PdPtNi6B4 (Amm2) by PBEsol → cell volume per atom 9.4 A^3/atom
(11-20)-oriented Sr3Ni3Ga4 surface (R3m, rhombohedral), t_film = 10.3 Å by HSE06 → density of states within about 0.2 eV of the Fermi energy 0.470 states/eV per atom